Computed values

neodymium platinum boride (NdPt3B) (P4mm, #99) / r2SCAN / lowest zone-center optical phonon frequency: 80 cm⁻¹ / ω_max(Γ) without LO-TO splitting: 574 cm⁻¹